Calculated properties

1. K2CeAg2S4 in C2/m, -3% uniaxial strain along [001]: GGA-PBEsol average volume per atom 23.2 Å^3/atom
2. Cd3HgSe4 in R3m: BEEF-vdW average volume per atom 30.9 Å^3/atom
3. Sn₂VSe₅Te in P3m1: rev-vdW-DF2 net magnetization 0.14 Bohr magnetons per atom
4. ZrNi₄Zn₂Ge in P4/mmm: HSE (remark: without LO-TO splitting) highest-frequency Γ mode without LO–TO splitting 249 1/cm
5. W₂Ir₃Co₃ in P6̄m2: mTASK net magnetization 0.50 Bohr magnetons per atom
6. Al₃Cu₄ in I4/mmm, -1% [001] uniaxial strain: r²SCAN ⟨ε⊥⟩ 0.410 %
7. AlB2-type niobium diboride: MS-B86bl computed band-gap energy 0.00 eV [experiment: band gap = 0 eV (AlB2 type, a metal, no gap)]
8. TaZrCN in R-3m: r²SCAN density of electronic states g(E) within roughly 0.2 eV on either side of the Fermi level 0.280 states/eV per atom
9. MnFe₆Pd in Pmm2: BEEF-vdW density of electronic states g(E) within roughly 0.2 eV on either side of the Fermi level 0.879 states/eV per atom, spin polarization near the Fermi level -21.67 %, largest atomic spin magnetic moment 3.078 Bohr magnetons
10. Li₅PS in P4/mmm: HSE average volume per atom 13.9 Å^3/atom
11. PtHfMoS₆ in P3m1: HSE (remark: doubtful: it includes the strain energy of another functional's geometry) enthalpy of formation -0.84 eV per atom
12. AgCu in R3̄m, -1.5% [0001] uniaxial strain: MEAM (force field) average volume per atom 14.7 Å^3/atom
13. ScZn₃AlO₆ in R3m: HSE computed band-gap energy 3.87 eV
14. BeCd₄Se₅ in I4̄: GLLB-SC computed minimum direct band gap 1.983 eV
15. KMn₃O₆ in C2/m: LDA+U largest atomic spin magnetic moment 3.379 Bohr magnetons
16. Ge5Si10C in P3m1, -1% biaxial strain in the (0001) plane: HSE computed band-gap energy 0.00 eV
17. HfRhP in Pnma, (001) plane strained biaxially by +3%: r2SCAN+SOC strain energy 29.67 meV per atom, average in-plane stress (tensile positive) 10.07 GPa
18. Cd₃S₂Te in Immm: r²SCAN average volume per atom 23.0 Å^3/atom
19. Sc5In3 in Cmmm: r2SCAN-L density of electronic states g(E) within roughly 0.2 eV on either side of the Fermi level 1.258 states/eV per atom
20. Nb₂Ti₃V₄ in P3̄m1: SevenNet-l3i5 (machine-learned potential) (remark: doubtful: it relaxed to a cell whose proportions differ from the given one's by over 8%) average volume per atom 15.6 Å^3/atom
21. Ti₂Nb₄Ni₉ in C2/m: HSE12s (remark: doubtful: it includes the strain energy of another functional's geometry) relative energy vs. Cm ordering 4.416 meV per atom
22. Ta₂Ni₅Pd₅ in Pmmm, -1% [010] uniaxial strain: GGA-PBEsol average volume per atom 13.2 Å^3/atom
23. LiO2Cl in Cmcm: DFT-LDA (remark: doubtful: it relaxed to a cell whose proportions differ from the given one's by over 8%) direction-averaged hole mass mh (harmonic mean) 7.180 m₀, shear modulus (VRH average) 18.92 GPa, Hill-averaged Young's modulus 49.73 GPa, Poisson's ratio (Voigt–Reuss–Hill average) 0.314, polycrystalline longitudinal elastic wave velocity vl 5.204 km s⁻¹, aggregate shear-wave velocity VS 2.708 km s⁻¹
24. La₆C₂InSb in Fm3̄m: HSE enthalpy of formation -0.58 eV per atom